DFT results

Compound	Space group	Method	Remark	Result
CsNa$_3$TiO$_4$	#2	r²SCAN + SOC	-	valence spin splitting 0.00 meV; valence spin splitting coefficient α 0.00 eV Å; conduction spin splitting 0.00 meV; conduction spin splitting coefficient α 0.00 eV Å
Sr2Pt4CuAs3	P-4m2	DFT (r2SCAN)	-	mean Bader charge (Sr) 1.44 e; mean Bader charge (Pt) -0.73 e; mean Bader charge (Cu) 0.17 e; mean Bader charge (As) -0.04 e
CaCu$_3$Rh$_4$O$_{12}$	#204	DFT (r2SCAN)	-	wavelength (dip in reflectance) 470 nm; reflectance (dip in reflectance) 28 %
LaAgIn	#44	DFT (r2SCAN)	metallic, and in good metals electrons carry most of the heat	bulk over shear modulus 2.25; longitudinal sound speed 3.56 km/s; transverse sound speed 1.88 km/s; mean sound speed 2.10 km/s; Debye temperature 210 K; minimum lattice thermal conductivity 0.46 W/(m K)
TlMnMoO6	P312	r²SCAN+U	-	theoretical band gap with spin-orbit coupling 0.00 eV
Th$_2$CuC$_2$	#139	DFT (r2SCAN)	-	states at the Fermi level per eV per atom of its element (Th 6d) 0.47; states at the Fermi level per eV per atom of its element (Th 5f) 0.26; states at the Fermi level per eV per atom of its element (Cu 3d) 0.10; states at the Fermi level per eV per atom of its element (C 2p) 0.23
NaTl$_2$AgSe$_2$	#72	r²SCAN+rVV10	-	energy above hull 43 meV/atom; cohesive energy 2.94 eV/atom; density 7.40 g/cm³; formation energy with spin-orbit coupling -0.493 eV/atom
CsUNb2O8	P-3m1	hybrid DFT (HSE06)	-	theoretical least direct gap 3.76 eV
Hf$_3$Ni$_4$Bi$_2$Sb$_2$	#121	DFT (r2SCAN)	-	elastic constant (C11) 209 GPa; elastic constant (C12) 68.6 GPa; elastic constant (C13) 69.6 GPa; elastic constant (C33) 205 GPa; elastic constant (C44) 62.0 GPa; elastic constant (C66) 66.4 GPa
La$_2$Pt$_6$Ge	#12	DFT (r2SCAN)	-	elastic constant (C46) -2.9 GPa
LaAu$_2$ZnGa$_2$	#164	DFT (r2SCAN)	-	resistivity times mean free path along worst axis 20.0 ×10⁻¹⁶ Ω m²
La4GeS3	I4/mmm	r²SCAN+rVV10	-	field gradient Vzz (Ge) -2.28 ×10²¹ V/m²; field gradient's asymmetry (Ge) 0.00; quadrupole coupling size (Ge) 10.8 MHz; highest NQR line (Ge) 1.80 MHz